reduced-density amorphous InGaZnO₄ (ρ = 5.53 g cm⁻³), In atom (neighbours O at 2.08, 2.13 and 2.26 Å; H at 1.69 Å; nearest metal Ga at 3.37 Å; 1.69 Å from the defect) at an O vacancy holding one H (charge -1; as H on metal; the missing O was bonded to 2 In and 1 Zn; nearest metals Zn at 1.7 Å, In at 1.7 Å, In at 2.3 Å, Zn at 3.2 Å and In at 3.3 Å) by HSE06 on r2SCAN geometries (remark: such values missed their lab check, which had only other elements; a learned potential made the glass; metals trap two of the electrons, and in HSE06 such forms are almost never as stable as charge +1) -> nuclear quadrupole interaction constant C_Q(¹¹⁵In) -623 MHz, electric field gradient asymmetry parameter 0.54